First-principles data

ordered SnSe0.8Te0.2 (space group Immm) by rev-vdW-DF2 → volume 29.5 Å³ per atom
AgSn2Te3 (space group Immm) by DFT-LDA → lowest optical phonon at the zone centre (negative if imaginary) 45.74 cm⁻¹
BaSr2SiO5 (space group Fmmm) by r2SCAN+D3(BJ) → volume 15.0 Å³ per atom
Ti3MoN2 (space group Imm2) by mBEEF (remark: doubtful: the average over energy may be far from the value at the Fermi level itself, and can even change the other way) → density of states within about 0.2 eV of the Fermi level 0.666 states/eV per atom
HfTa3CN3 (space group Pm-3m) by GGA-PBEsol (remark: without LO-TO splitting) → top optical phonon 589 cm⁻¹
Zr4N2SbS (space group P-6m2) by r²SCAN → density 6.998 g/cm³, mean distance to the nearest neighbour 2.429 Å, lattice constant a 3.447 Å, lattice constant c 12.61 Å, mean distance from the N site to its 6 nearest neighbours 2.299 Å
eta-AuSn4 (space group Ccce), -3% uniaxial strain along [100] by GGA-PBEsol (remark: without LO-TO splitting) → top optical phonon 144 cm⁻¹
AgInSTe (space group I2_12_12_1) by GGA-PBEsol → shear modulus (Hill average) 14.49 GPa, Young's modulus (Hill average) 39.65 GPa, Poisson's ratio (Hill average) 0.368, longitudinal speed of sound in a polycrystal 3.504 km/s, transverse speed of sound in a polycrystal 1.600 km/s, elastic Debye temperature 176.7 K
Zr2Ru3In (space group P4/mmm), on the lattice of Ta2Ru3In by r2SCAN+rVV10 → density of states within about 0.2 eV of the Fermi level 0.336 states/eV per atom
LaPtAuIn (space group R3m) by SevenNet-l3i5 (machine-learned potential) → volume 23.7 Å³ per atom
InBr (indium(I) bromide) (space group Fm-3m) by HSE (remark: without LO-TO splitting) → top optical phonon 42 cm⁻¹
Ag2Au (space group I4/mmm) by DFT-LDA (remark: without LO-TO splitting) → top optical phonon 178 cm⁻¹
MoPd6Al (space group P4/mmm) by HISS → net moment 0.24 μB per atom
LiVO2 (space group R-3m) by GGA-PBEsol → computed band gap 0.00 eV
ordered RhBiSe0.75S0.25 (space group R3), +1.6% uniaxial strain along [11-20] by HISS+SOC → computed band gap 0.71 eV
Hf3NbPd2 (space group P4mm) by r²SCAN → volume 18.9 Å³ per atom
Sc2ZrAg3 (space group P4/mmm) by r2SCAN+SOC → density of states within about 0.2 eV of the Fermi level 0.970 states/eV per atom
Al2Ge4O11 (space group P-1) by r2SCAN+D3(BJ) → bulk modulus 52 GPa
SrY2F8 (space group C2/m), -1.5% uniaxial strain along [001], other dimensions held by r²SCAN (remark: without LO-TO splitting) → top optical phonon 461 cm⁻¹
Sr6Bi3IBr2 (space group C2/m) by HSE → computed smallest direct gap 1.296 eV
ordered Pb2Cd0.5Hg0.5S2Se (space group P1) by PET-OMat-S (machine-learned potential) → transverse speed of sound in a polycrystal 1.287 km/s, elastic Debye temperature 140.4 K
KVF2Cl2 (space group P4/mmm) by PET-OMat-S (machine-learned potential) → shear modulus (Hill average) 21.69 GPa, Young's modulus (Hill average) 55.87 GPa, elastic constant C11 125.7 GPa, elastic constant C12 14.79 GPa, elastic constant C13 14.84 GPa, elastic constant C33 69.57 GPa
MgCd2S2Se (space group I-4m2), +2.4% biaxial strain in the (001) plane by r²SCAN → computed band gap 1.90 eV
CsNbF3 (space group Pm-3m) by GGA-PBEsol → energy of formation -2.10 eV per atom
ordered ZrGeTe0.5Se0.5 (space group P4mm) by r²SCAN → lattice constant a 3.724 Å, lattice constant c 9.243 Å, density 6.923 g/cm³, mean distance to the nearest neighbour 2.780 Å, mean distance from Ge to its 8 nearest neighbours 2.747 Å
La2Ag2SiGa (space group P3m1) by BEEF-vdW → density of states within about 0.2 eV of the Fermi level 0.860 states/eV per atom
Ge3O4 (space group P2_1/c), +1.5% uniaxial strain along [001] by rVV10 (remark: without LO-TO splitting) → top optical phonon 706 cm⁻¹
Ta2GeSi3 (space group C2) by GGA-PBEsol (remark: without LO-TO splitting) → top optical phonon 397 cm⁻¹
Pd3In (space group Pm-3m), +0.8% uniaxial strain along [110] by WC (remark: without LO-TO splitting) → top optical phonon 207 cm⁻¹
TaCuAl (space group Imma) by GGA-PBEsol → density of states within about 0.2 eV of the Fermi level 0.517 states/eV per atom
ordered AgInTe0.5S1.5 (space group C2) by MACE-MPA-0 (machine-learned potential) → volume 27.6 Å³ per atom
Sn7SSe5Te (space group R3m) by r²SCAN (remark: without LO-TO splitting) → top optical phonon 207 cm⁻¹